Calculated properties

HSE06-D3(BJ)//r2SCAN+rVV10 with a ωB97M-V cluster correction predicts that the reaction O-Si(OMe)3* + H2O → O-Si(OH)(OMe)2* + MeOH (co-reactant's ligand exchange; following O-H* + Si(OMe)4 → O-Si(OMe)3* + MeOH; the grafted Si is bonded to one O of the surface) on α-cristobalite SiO2(101) at a hydroxyl coverage of 4.9 nm⁻² (one OH per silanol Si) (lateral cell size 1.63 nm²) (remark: not checked against measurements) has an energy of adsorption of the unreacted species (exothermic taken as negative) of -0.75 eV, a reaction energy from separated reactants to separated products of 0.19 eV, a reaction energy from isolated reactants to adsorbed products (before desorption) of -0.43 eV and a desorption energy E_des of the gaseous product of 0.62 eV.

HSE06-D3(BJ)//r2SCAN+rVV10 gives the reaction CoCp2 → Co(C5H5)* + C5H5* (dissociative adsorption) on bare Si(100) showing the p(2×2) buckled-dimer structure (lateral cell area of 1.18 nm²) (remark: not checked against measurements) a precursor-state adsorption energy before reaction (negative = bound) of -2.31 eV and a reaction energy at the most stable site found, from separated reactants to product of -2.66 eV.